Simulation summary

r2SCAN gives cleavage on the (001) plane of Ag3Sn [Pmmn] (D0a structure, axes b < c < a, cut between atomic planes 1.75 Å apart, with Ag and Sn outermost on both sides) a surface broken bond density Db of 41.3 per nm² and a P-wave modulus perpendicular to the plane of 119 GPa. ωB97X-D3(BJ) predicts that the product complex of the gas-phase ligand exchange Co(acac)2 + SiH2I2 → Co(acac)I + SiH2IOC(CH3)(CHC(CH3)(O)) (quartet; acac: acetylacetonate) has a scissile Co–O bond distance of 3.35 Å, a bond order (Mayer) of the Co–O bond broken on going from reactants to products of 0.00, a scissile Si–I bond distance of 3.78 Å, a bond order (Mayer) of the Si–I bond broken on going from reactants to products of 0.06, a Co–I distance (bond formed in the reaction) of 2.56 Å and a cobalt-iodine bond order from Mayer analysis for the bond that the reaction forms of 0.78. PW6B95-D3(BJ)//ωB97X-D3(BJ) predicts that the protonolysis reaction Sn(CH3)4(g) + N2H4(g) → Sn(NH2NH)(CH3)3(g) + CH4(g) has an enthalpy change from reactants to products at 298 K of -23.5 kJ mol⁻¹. rev-vdW-DF2 predicts that the reaction AlH2* → AlH* + H* on Al-terminated Ni2Al3(10-11) (remark: this method missed its lab check) has an activation barrier relative to the adsorbed reactant of 0.25 eV. transition-state theory on PBEsol with r2SCAN+rVV10's prefactor gives a single Mo adatom on monolayer WSe2 under 1.5% of biaxial tension (remark: the same calculation in r2SCAN+rVV10 missed its lab check on barriers; a closer site of lower spin may have been missed) a single-path hopping rate in the most favourable direction at 25 °C of 2.8e+08 s⁻¹, a single-path hopping rate in the most favourable direction at 100 °C of 1.6e+09 s⁻¹, a single-path hopping rate in the most favourable direction at 250 °C of 1.2e+10 s⁻¹ and a single-path hopping rate in the most favourable direction at 400 °C of 3.5e+10 s⁻¹. HSE06 ΔSCF on r2SCAN geometries gives Al on Ga's site next to Mg on Ga's site in wurtzite GaN [P63mc] (charge -1, atom: Al with 4 N at 1.85 to 1.91 Å, part of the defect) (remark: such values missed their lab check, which had only other elements) an Al 2p binding energy minus that of aluminum substituting for gallium in charge state 0 of -0.54 eV. HSE06-D3(BJ)//r2SCAN+rVV10 gives the reaction La-O-H* + SiCl4 → La-O-SiCl3* + HCl (next cycle's ligand exchange; following O-H* + LaCp3 → O-La(C5H5)2* + CpH and then O-La(C5H5)2* + H2O → O-La(C5H5)(OH)* + CpH and then O-La(C5H5)(OH)* + H2O → O-La(OH)2* + CpH; the grafted La is bonded to two O and two OH of the surface) on (101) surface of α-cristobalite SiO2 with 4.9 Q³ silanols per nm² (A_cell = 1.63 nm²) (remark: r2SCAN+rVV10 missed its lab check on barriers; a lower path may exist; the starting surface has a lower form) a forward barrier relative to an intermediate of 0.57 eV, a relative energy of the TS (separated reactants = 0) of -0.96 eV, a barrier for the reverse step from an intermediate of 0.97 eV and an effective barrier with desorption included (largest climb from any state to a later one along the reaction path) of 0.82 eV. LAK ΔSCF on r2SCAN geometries gives an O atom (neighbours Ga at 1.84 Å (which has 4 O), Ga at 1.88 Å (4 O), In at 2.15 Å (4 O); 3.6 Å from the defect) at an O vacancy holding one H (charge -1; as H on metal; the missing O was bonded to 1 In and 2 Ga; nearest metals Ga at 1.4 Å, Ga at 1.6 Å, In at 2.4 Å, Ga at 2.8 Å and Ga at 3.4 Å) in amorphous InGaO_x (In/Ga = 1/5) (remark: not checked against measurements; a learned potential made the glass; metals trap two of the electrons, and in HSE06 such forms are almost never as stable as charge +1; without the cell's charged background, about 0.2 eV higher per unit of positive charge) a ΔBE(O 1s) relative to the O mean in the defect-free film of 0.16 eV. r2SCAN on HSE06 geometries predicts that antisite Si on the C sublattice neighboring a vanadium dopant on a Si site in 4H-silicon carbide [No. 186] (4H polytype, charge 0, spin 1/2, on the quasi-cubic site of C and the quasi-cubic site of Si, about C1 symmetry, nucleus: Si with 3 C at 1.88 to 1.89 Å and 1 Si at 2.19 Å, 3.77 Å from the atom with the most spin) has a Voronoi spin population of the atom of 0.011 electrons. r2SCAN gives an O atom (bonded to 2 In, 1 Ga and 1 Zn; 3.73 Å from the defect) at interstitial H (charge -1; as a hydroxyl; nearest metals Ga at 2.3 Å, Ga at 2.3 Å, Zn at 2.8 Å, Zn at 3.0 Å and In at 3.0 Å) in a-InGaZnO (In:Ga:Zn = 1:2:1) (remark: such values missed their lab check; a learned potential made the glass; metals trap two of the electrons, and in HSE06 such forms are almost never as stable as charge +1; includes a lasting rearrangement of the glass) an electric quadrupole coupling constant C_Q of the O-17 nucleus of -3.37 MHz and a quadrupolar asymmetry of 0.71. r2SCAN with HSE06 band edges gives interstitial Fe in wurtzite BeO [P63mc] (remark: a lower state may be missing; a further charge may be stable; the carriers may be the host's own; a charge may not be stable) a highest stable charge q of 4 e. TASK predicts that O-vacancy defect near the interface of an amorphous ZrO2 film on amorphous SiO2 (interface 2, depth 4.7 Å into a-ZrO2, 2 zirconium neighbors) (remark: one site in one model; a metastable level in HSE06; the glass itself may hold the carrier; includes a wider rearrangement of the stack; not converged with the cell's size; an unsure charge correction; a lower structure may be missing; the same calculation in HSE06 missed its lab check) has a (+2/+1) charge transition level above the VBM of amorphous ZrO2 of 4.28 eV. r2SCAN predicts that an O atom (bonded to 3 Ga; 2.57 Å from the defect) at interstitial H (charge -1; as H on metal; nearest metals Ga at 1.5 Å, Ga at 2.5 Å, Ga at 2.8 Å, Ga at 2.9 Å and Ga at 2.9 Å) in amorphous GaZnO_x (Ga/Zn = 5/1) (remark: not checked against measurements; a learned potential made the glass; usually not the lowest form at this charge; includes a lasting rearrangement of the glass; without the cell's charged background, about 0.2 eV higher per unit of positive charge; with the core hole its sign may differ) has an initial-state contribution to the O 1s binding energy shift from the average over O atoms in the defect-free film of -0.01 eV and an initial-state oxygen 1s core-electron binding energy minus that of the same atom without the defect of -0.21 eV. r2SCAN predicts that an O dopant on a P site neighboring antisite P on the In sublattice in zinc-blende indium phosphide (charge +1, C3v symmetry, local vibrational mode: the 5th highest of 7 found about its light atoms, in a phonon gap) (remark: further local modes may be missing) has a KE(defect O)/KE(mode) of 0.80, a highest single-atom kinetic energy fraction of the mode among 3 In neighbors at 2.17 Å from the defect O atom of 0.04, a proportion of the vibrational mode's kinetic energy carried by an In neighbour 2.17 Å away from the O of the defect (2nd greatest share of 3 such neighbours) of 0.04, a KE(defect P)/KE(mode) of 0.03, a mode kinetic energy fraction on In at 2.17 Å from the defect O atom (3rd highest value among 3 such neighbors) of 0.03 and a tilt of the defect O atom's oscillation direction away from ⟨111⟩ of 0 degrees. PBEsol ΔSCF on r2SCAN+rVV10 geometries predicts that a Si atom (bonded to 3 H and N; one of 2 alike) of intact adsorbed trisilylamine on hydroxylated monoclinic ZrO2(-111), with 4.5 bridging OH per nm² (coverage 0.75 per nm²) (remark: not checked against measurements) has a shift in Si 2p3/2 binding energy from that of Si bonded to 3 H and N in SiH3(NSi2H6) vapor of -1.63 eV. DD-PBE0 + transition-state theory with r2SCAN prefactors gives Cl on O's site in amorphous In-Ga-Zn oxide (In:Ga:Zn = 2:1:1) (mean over sites) (remark: a learned potential made the glass; not checked against measurements; a lower hop is often missed; one hop doesn't show how mobile it is) a log10 of the lowest-barrier hop rate per second, charge +1, Cl moving to another site, at 100 °C of -10.8, a log10 of the lowest-barrier hop rate per second, charge +1, Cl moving to another site, at 250 °C of -4.0 and a log10 of the lowest-barrier hop rate per second, charge +1, Cl moving to another site, at 400 °C of -0.3. HSE06 predicts that near-interfacial N_i defect in a SiO2/Si3N4 stack (distance to interface 1 = 5.9 Å, in a-Si3N4, CN(Si) = 3 at q = +1, CN(Si) = 3 at q = -1) (remark: one site in one model; this method missed its lab check) has an isotropic 14N hyperfine splitting constant of the atom bearing the most spin density, in the 0 charge state of 25.0 MHz. transition-state theory with Eckart tunneling on r2SCAN-D4//ωB97X-D3(BJ) predicts that the protonolysis reaction BCl2NH2(g) + NH3(g) → BCl(NH2)2(g) + HCl(g) (remark: the same calculation in ωB97M-V missed its lab check on rates) has a log10 k at 100 °C (high-pressure limit, k in cm³ molecule⁻¹ s⁻¹) of -17.3, a log10 k at 200 °C (high-pressure limit, k in cm³ molecule⁻¹ s⁻¹) of -16.4, a log10 k at 300 °C (high-pressure limit, k in cm³ molecule⁻¹ s⁻¹) of -15.8 and a log10 k at 400 °C (high-pressure limit, k in cm³ molecule⁻¹ s⁻¹) of -15.3. HSE06 ΔSCF on r2SCAN+rVV10 geometries gives an F atom (bonded to Si; 0.1 Å above the adsorbate-free surface's top heavy atom; one of 3 alike) of intact adsorbed SiF4 on Si(100)-(2×1), with one NH2 and one H on each dimer, and every NH2 on the same side of the row (coverage 0.85 per nm²) (remark: not checked against measurements) a chemical shift ΔEb of the fluorine 1s binding energy relative to fluorine bonded to silicon in SiF4 vapour of -3.86 eV. HSE06 on r2SCAN geometries predicts that an O atom (bonded to 1 Ga and 2 Zn; 1.94 Å from the defect) at interstitial H (charge -1; as a hydroxyl; nearest metals Zn at 2.5 Å, Zn at 2.5 Å, Zn at 2.5 Å, Zn at 2.8 Å and Ga at 3.2 Å) in amorphous In-Ga-Zn oxide (In:Ga:Zn = 1:1:4) (remark: such values missed their lab check; a learned potential made the glass; it may ionize in a larger cell; metals trap two of the electrons, and in HSE06 such forms are almost never as stable as charge +1) has an electric quadrupole coupling constant C_Q of the O-17 nucleus of 3.18 MHz. r2SCAN with HSE06 band edges predicts that a Ce dopant on an Al site in monoclinic Al7BN8 [No. 8] (ordered alloy, 4b site with 4 N nearest neighbors at an average distance of 1.90 Å, under the growth conditions most favorable for the defect, Δμ_Ce = -1.63 eV and Δμ_Al = -1.45 eV relative to the elemental phases) (remark: the host itself is unstable; the chemical potentials are unsure; not converged with the cell's size; not checked against measurements) has a formation energy at the VBM for charge state +2 of -0.77 eV, a formation energy at the VBM for charge state +1 of -0.18 eV, a formation energy at the VBM for charge state 0 of 2.87 eV, a formation energy at the VBM for charge state -1 of 7.35 eV, a formation energy at the VBM for charge state -2 of 12.12 eV and a formation energy at the VBM for charge state -3 of 17.56 eV. ωB97M-V/SMD//B3LYP-D4 predicts that the first transition state in the aqueous cleavage of the Si-Si bond of SiH2-SiH2 in the ring SiH2(SiH2)4 (a cluster model of amorphous silicon) by OH⁻ (3 further explicit waters, etchant at 1 mol/L, associative path; at this point: Si-O forms) has a Si-Si Wiberg bond order (bond to the leaving group) of 0.97, an IAO net charge q(Si) of the central atom of 0.34 e, an intrinsic atomic orbital (IAO) charge of the departing silicon of 0.20 e and a Wiberg index for the partially formed Si-O bond of 0.22. binary-encounter-Bethe (BEB) theory on G0W0 levels//ωB97X-D3(BJ) predicts that gaseous CF3COOH (name: trifluoroacetic acid) (remark: not checked against measurements) has an electron energy at the ionization cross section maximum of 110 eV. ωB97X-D3(BJ) predicts that an intermediate of the gas-phase reaction Ru(C2H5)Cp(CO)2 + Si(OH)3(Si(OH)3) → Ru(Si(OH)3)(C2H5)(CO)2 + Si(OH)3(cyclo[CHCHCHCHCH]) (singlet, whose only reacting bonds are the old Ru-C and the new Ru-Si; second reactant: a molecular model of an oxygen vacancy, which is an Si-Si bond; surface modeled: silica) has a ΔS with respect to the free reactants at 298 K and 1 bar of -218.5 J/(mol K), a bond length d_Ru–Si of the additional bond between the two reacting species of 2.35 Å, a Ru-Si Mayer bond order (extra bond between the reactants) of 0.86, a bond length d_C–Si of the additional bond between the two reacting species of 2.54 Å, a C-Si Mayer bond order (extra bond between the reactants) of 0.18 and a sum of Hirshfeld atomic charges Σq over the fragment from reactant 1 of 0.21 e. r2SCAN ΔSCF on HSE06 geometries predicts that an O atom (bonded to 1 Si at 1.60 Å and 1 Sb at 1.94 Å with an angle of 149°; bonded to the added Sb; 1.9 Å into the amorphous SiO2 from the interface) at a Si dangling bond (backed by two O and one Si) with Sb in place of the Si (charge 0; 1.7 Å into the amorphous SiO2 from the interface) in a stack of SiO2 on Si(110) (remark: atoms' shifts narrowly missed their lab check; one small model of the interface) has an O 1s binding energy shift relative to the average inside the defect-free amorphous SiO2 of -1.67 eV. DD-r2SCAN predicts that a Hf-site vacancy neighboring an O-site vacancy in monoclinic hafnium oxide (O site type: 3 × Hf at mean 2.08 Å, spin polarization 0 μB at q = 0 and 1 μB at q = -1, metastable minimum used for q = 0) (remark: a lower electronic state was found; one charge is never the lowest (negative U); such values missed their lab check) has a relaxation energy in charge state 0, from the equilibrium geometry of charge state -1 of 2.98 eV and a relaxation energy in charge state -1, from the equilibrium geometry of charge state 0 of 4.25 eV. RPBE//rev-vdW-DF2 gives COOH adsorbed on Rh(111) precovered with 9.9 F per nm² (1.01 nm² cell) (remark: the same calculation in rev-vdW-DF2 missed its lab check on clean surfaces) a formation energy referenced to gas-phase H2O, CH4 and H2 of 2.27 eV and a weakening of adsorption relative to the clean surface (positive if weaker) of 0.27 eV. HSE06 predicts that a Mg dopant on a B site neighboring an O dopant on a N site in h-boron nitride [No. 194] (at the measured lattice, charge -1, spin 1/2, about Cs symmetry, nucleus: N with 3 B at 1.43 to 1.48 Å, 1.48 Å from the atom with the most spin, mean of 2 alike) has a PAW-sphere p spin population of the atom of 0.015 electrons. r2SCAN+rVV10 gives an unsupported w-ZnO(10-10) film (P6_3mc, 6 cation layers) (2×1 in-plane supercell, bare slab, 2 N replacing O plus 1 O vacancy in a 34 Å² cell, dopants one cation layer below the surface) (remark: not checked against measurements; the k-mesh can miss a band edge) an ionisation energy at the face closer to the dopants of 5.30 eV, a VBM depth below the far-side vacuum level of 5.71 eV, a depth of the conduction band minimum below the vacuum level of the face near the dopants of 4.61 eV, an electron affinity (E_vac − EC), far face of 5.02 eV and a theoretical band-gap energy (counting any surface states) of 0.69 eV. r2SCAN with semicore states predicts that a Zn atom (bonded to 4 O at 1.92 to 2.11 Å) in amorphous InZnO_x (In/Zn = 1/2) (pristine structure from quench run 3) (remark: such values missed their lab check; a learned potential made the glass) has a C_Q (e²qQ/h) of ⁶⁷Zn of -25.3 MHz. ωB97X-D3(BJ) gives the exchange reaction MoO2Br2(g) + SiCl(CH3)3(g) → MoO2BrCl(g) + SiBr(CH3)3(g) an entropy change of the reaction at 298 K and 1 bar of 6.6 J/(mol K) and a ΣZPE(products) − ΣZPE(reactants) of 0.2 kJ mol⁻¹. B3LYP-D4/C-PCM gives the intermediate in the aqueous cleavage of the Hf-N bond of HfF3-NH2 (a cluster model of the oxidised surface of a nitride of Hf) by H3PO4 (3 further explicit waters, etchant at 1 mol/L, a path on which the metal first binds the new group; at this point: with the bond whole and a new group other than water on the metal) a Hf–N(leaving group) distance of 2.357 Å.